Computed values

orthorhombic Cs2GeAs2 (space group Ibam), Ge_As^0, periodic cell with 30 atoms by WC → net spin moment of the cell 1 μB, largest spin moment on one atom 0.579 μB
inverse perovskite Ba3PbO, Sb_Pb, substituted fraction x = 1/7 by r2SCAN → calculated gap between filled and empty levels 0.000 eV
hexagonal MnPdNi (space group P-6m2) by r2SCAN → net moment 1.63 μB per atom
orthorhombic CoIr2Cu3Al3 (space group Fmm2) by PET-OMat-S (machine-learned potential) → bulk modulus 170 GPa
Rh3Ni4, (001)-oriented film, approximately 12 Å thick, {100} in cubic notation, with iridium replacing the outermost rhodium by HISS (remark: doubtful) → work function 5.65 eV
Heusler MnCo2Si, Au_Si, substituted fraction x = 1/8 by r2SCAN → lattice constant a 5.634 Å, mean distance from the doped site to its 8 nearest neighbours 2.520 Å, change in volume per atom 2.667 %
monoclinic KTaO3 (potassium tantalate) (space group C2/c) by HSE06 → calculated widest gap near the Fermi level 5.034 eV, calculated gap between filled and empty levels 5.034 eV [lab value: KTaO3 (perovskite, Pm-3m): band gap = 3.5 eV]
monoclinic NaAuI3 (100) (space group C2/m), 11.0-Å-thick slab by WC (remark: doubtful: it includes the strain energy of another functional's geometry) → surface energy 0.12 J/m²
cubic Nb4GeSe8 (space group F-43m) by HLE16 → calculated band gap 0.00 eV
monoclinic La2Cr2C3 (space group C2/m), Cu_Cr, substituted fraction x = 1/8 by vdW-DF-cx (remark: doubtful: it includes the strain energy of another functional's geometry) → substitution energy 1.28 eV
hexagonal Y8Ni (space group P-62m) by r2SCAN → density of states within about 0.4 eV of the Fermi level 1.233 states/eV per atom
tetragonal Sc4RuIr3 (space group I4/mmm), Hf_Sc, substituted fraction x = 1/16 by HSE06 → substitution energy -0.42 eV
VCoAs, (110)-oriented film, ~8 Å thick, indexed on the ordered crystal's axes, outermost Co replaced by Fe by PBEsol+DMFT → largest lasting moment of a d shell in the paramagnet 0.636 μB, largest instantaneous moment of a d shell 2.010 μB, mass enhancement of the quasiparticles 1.513
tetragonal SnPbTi2O6 (space group I4mm) by RS-DDH → calculated band gap 2.30 eV
cubic CaYAuSn (110) (space group F-43m), 7.8-Å-thick slab by LDA (remark: doubtful) → density of states within about 0.2 eV of the Fermi level 0.405 states/eV per atom
Mg3V2O8 (space group Cmce), Ti substituting for Mg (site 2 of 2), 1 in 6 by LDA+U → net spin moment of the cell 2 μB, largest spin moment on one atom 0.913 μB
monoclinic Mg4CuIn (space group C2/c), Zn_Mg (13-fold site), substituted fraction x = 1/16 by HSE06 → density of states within about 0.4 eV of the Fermi level 0.308 states/eV per atom
monoclinic SrLaAgSe3 (100) (space group P2_1/m), 15.3-Å-thick slab by r2SCAN → ionization potential 5.47 eV
orthorhombic Ag3PSe4 (100) (space group Pmn2_1), 3.9-Å-thick slab by HSE12 → calculated band gap 2.46 eV
hexagonal CuIn (10-10) (space group P6/mmm), 6.1-Å-thick slab by WC (remark: doubtful: it includes the strain energy of another functional's geometry) → surface energy 1.19 J/m²
Mo2SSeTe2, V_Se^0 in a sheet, periodic cell with 36 atoms by HSE06 (remark: doubtful) → electron affinity 4.17 eV
tetragonal LaPtGe3 (100) (space group I4mm), 6.7-Å-thick slab by WC (remark: doubtful: it includes the strain energy of another functional's geometry) → surface energy 0.94 J/m²
monoclinic Rb2Te5 (110) (space group C2/m), 6.7-Å-thick slab by sX-LDA → calculated band gap 1.42 eV
tetragonal TiV2MoO10 (space group P4), v_V^0, periodic cell with 28 atoms by HSE06 → calculated widest gap near the Fermi level 2.651 eV, calculated gap between filled and empty levels 2.651 eV, net spin moment of the cell 1 μB